Computed values

- an antiparallel bilayer of GaSe-type AlTe on InSe with its upper layer shifted 5/6 of the cell's long diagonal from AbbA AccA stacking, sites lettered from the bottom, anions in capitals, strained to a common lattice, AbbA BaaB is at 1/3: r2SCAN+rVV10 (remark: not checked against measurements) energy relative to AbbA BaaB stacking 51.42 meV per unit cell, interlayer separation measured between the facing planes of atoms 3.782 angstrom, electrostatic potential difference (vacuum above minus vacuum below) 79.5 mV
- antiparallel bilayer of InSe midway between AbbA BaaB and AbbA CbbC stacking, sites lettered from the bottom, anions in capitals: rev-vdW-DF2 (remark: not checked against measurements; sensitive to the choice of valence shells) energy relative to AbbA BaaB stacking 15.17 meV per unit cell, interlayer separation measured between the facing planes of atoms 3.152 angstrom
- antiparallel bilayer of GaS with its upper layer shifted 5/6 of the cell's long diagonal from AbbA AccA stacking, sites lettered from the bottom, anions in capitals, AbbA BaaB is at 1/3: r2SCAN+rVV10 (remark: not checked against measurements) energy relative to AbbA BaaB stacking 40.71 meV per unit cell, interlayer separation measured between the facing planes of atoms 3.541 angstrom